{"formula": "Cu24Ta8Se31S", "sg": "R3m, No. 160", "xc": "r2SCANh", "formation enthalpy [eV per atom]": -0.66}
{"formula": "Lu3MgCo2", "sg": "P4/mmm, No. 123", "xc": "r²SCAN", "formation enthalpy [eV per atom]": -0.20}
{"formula": "TlBa3OTe", "sg": "Cmcm, No. 63", "case": "ISPIN = 1", "xc": "r2SCAN+rVV10", "formation enthalpy [eV per atom]": -1.75}
{"formula": "Cd2SiO4", "sg": "R-3, No. 148", "xc": "r²SCAN", "formation enthalpy [eV per atom]": -2.01}
{"formula": "Zr4BN3", "sg": "Cmmm", "xc": "r²SCAN", "formation enthalpy [eV per atom]": -1.64}
{"formula": "Zr2N", "sg": "Pn-3m, No. 224", "case": "ISPIN = 1", "xc": "r²SCAN", "formation enthalpy [eV per atom]": -0.83}
{"formula": "Y3IrGa3Ge2", "sg": "P-62m, No. 189", "xc": "r²SCAN", "formation enthalpy [eV per atom]": -0.90}
{"formula": "MoRu2", "sg": "Cmcm, No. 63", "xc": "r²SCAN", "formation enthalpy [eV per atom]": 0.04}